Computed values

MACE-MPA-0 (machine-learned potential) predicts that orthorhombic Ni₅PdSi₃ in Amm2 (remark: doubtful: the cell and its end members may not have kept one structure) has an energy of mixing from Pd2Si and Ni2Si in the P-62m structure of 43.58 meV/atom.